A substitutional sodium impurity at the silicon site (Na_Si) in Y5Si3 (P63/mcm) (on 1 of 12 sublattice sites) was studied in r²SCAN-L, where its density of states within about 0.4 eV of the Fermi level equals 0.706 states/eV per atom.
Within DFT (PBEsol), a neutral niobium-site vacancy (V_Nb) (site 1 of 3) in ordered Ta1.25Nb0.75C (Cm) (36-atom host supercell) is found to have a density of states within about 0.4 eV of the Fermi level of 0.439 states/eV per atom.
CsF2 (I4/mmm) was studied in DFT (r2SCAN), where its density of states within about 0.4 eV of the Fermi level equals 0.578 states/eV per atom, its shear modulus (Hill average) equals 13.73 GPa, its Young's modulus (Hill average) equals 34.13 GPa, its elastic constant C11 equals 33.25 GPa, its elastic constant C12 equals 18.94 GPa and its elastic constant C13 equals 1.97 GPa.
Within DFT (r2SCAN), a substitutional gold impurity at the rhodium site (Au_Rh) in Cr3Si-type Nb3Rh (dopant: Au, 12.5%) is found to have a density of states within about 0.4 eV of the Fermi level of 0.892 states/eV per atom.
Within DFT (r2SCAN), a neutral Mg vacancy in MgPd4In3 (I4/mmm) (32-atom cell) is found to have a density of states within about 0.4 eV of the Fermi level of 0.357 states/eV per atom.
Au8Ag2InGa (C2/m) was studied in hybrid DFT (HSE06), where its density of states within about 0.4 eV of the Fermi level equals 0.244 states/eV per atom and its energy of mixing from Au4AgGa and Au4AgIn in the Cmmm structure equals 2.010 meV/atom.
Within DFT (r2SCAN), a substitutional manganese impurity at the copper site (Mn_Cu) in MgHfNiCu (F-43m) (on 1 of 8 sublattice sites) is found to have a density of states within about 0.4 eV of the Fermi level of 0.630 states/eV per atom.
Within DFT (PBEsol), CsHg (P-1) is found to have a density of states within about 0.4 eV of the Fermi level of 0.701 states/eV per atom.
Within hybrid DFT (HSE06), a neutral arsenic-site vacancy (V_As) (site 1 of 2) in In3N2As (Cm) (36-atom host supercell) is found to have a density of states within about 0.4 eV of the Fermi level of 0.086 states/eV per atom.
Within DFT (PBEsol), a substitutional zirconium impurity at the titanium site (Zr_Ti) (site 2 of 2) in Ti3CrPt12 (P4/mmm) (on 1 of 6 sublattice sites) is found to have a density of states within about 0.4 eV of the Fermi level of 0.620 states/eV per atom, a spin polarisation near the Fermi level of 37.60 %, a net spin moment of the cell of 6.553 μB and a largest spin moment on one atom of 3.130 μB.
Within r²SCAN+SOC, a neutral Pt vacancy (next to 6 Al, 4 Nb and 2 Pt) in NbMoPt2Al4 (Pmm2) (32-atom cell) is found to have a density of states within about 0.4 eV of the Fermi level of 0.518 states/eV per atom.
Within HISS, YPd4P2 (C2/m) is found to have a density of states within about 0.4 eV of the Fermi level of 0.264 states/eV per atom.
Pt2PdNi9 (P4/mmm) was studied in DFT (r2SCAN), where its density of states within about 0.4 eV of the Fermi level equals 1.148 states/eV per atom, its spin polarisation near the Fermi level equals -73.72 % and its largest spin moment on one atom equals 0.895 μB.
Neutral antisite tantalum on the chromium sublattice (Ta_Cr) in Ta4MoCr (P4/mmm) (24-atom host supercell) was studied in HSE12s, where its density of states within about 0.4 eV of the Fermi level equals 0.868 states/eV per atom.
A substitutional titanium impurity at the zirconium site (Ti_Zr) (5-fold site) in Zr4N3 (P-1) (on 1 of 16 sublattice sites) was studied in r²SCAN+SOC, where its density of states within about 0.4 eV of the Fermi level equals 0.372 states/eV per atom.
Within hybrid DFT (HSE06), AgCuO2 (P63/mmc) is found to have a density of states within about 0.4 eV of the Fermi level of 0.017 states/eV per atom and a largest spin moment on one atom of 1.063 μB.
CdO (Fm-3m) was studied in v2-sregTM, where its density of states within about 0.4 eV of the Fermi level equals 0.290 states/eV per atom.
LaY2In6 (P6/mmm) was studied in mBEEF, where its density of states within about 0.4 eV of the Fermi level equals 0.459 states/eV per atom.
A substitutional rhenium impurity at the hafnium site (Re_Hf) in Hf2Ge (I4/mcm) (on 1 of 16 sublattice sites) was studied in r²SCAN+SOC, where its density of states within about 0.4 eV of the Fermi level equals 0.412 states/eV per atom.
Within HISS, a neutral Bi-on-Mg antisite in MgBi2 (C2/m) (36-atom cell) (remark: doubtful: the cells may differ in a second way, such as a distortion that only some of them made, so their differences needn't come from the stated change) is found to have a density of states within about 0.4 eV of the Fermi level of 0.361 states/eV per atom.
Within DFT (PBEsol), a substitutional cadmium impurity at the magnesium site (Cd_Mg) in Mg2Sc2Ag3Zn (P-4m2) (dopant: Cd, 25%) is found to have a density of states within about 0.4 eV of the Fermi level of 0.564 states/eV per atom.
Within DFT (r2SCAN), a neutral sulfur-site vacancy (v_S) (site 3 of 4) in WVS2Se2 (P3m1) (36-atom host supercell) is found to have a density of states within about 0.4 eV of the Fermi level of 0.206 states/eV per atom, a spin polarisation near the Fermi level of -0.28 %, a net spin moment of the cell of 7.86 μB and a largest spin moment on one atom of 1.635 μB.
Within HISS, 6H-BaRuO3 is found to have a density of states within about 0.4 eV of the Fermi level of 0.197 states/eV per atom.
Within r²SCAN+D3(BJ)-ATM, Y2PtZn3 (Pmm2) is found to have a density of states within about 0.4 eV of the Fermi level of 0.584 states/eV per atom.